Calculated properties

MS2 gives rock-salt SYb a G_iso of 57.8 GPa, a polycrystalline Young's modulus E of 138 GPa, a Poisson coefficient ν in the isotropic approximation of 0.195, an elastic modulus C11 of 199 GPa, an elastic modulus C12 of 13.7 GPa and an elastic modulus C13 of 13.7 GPa.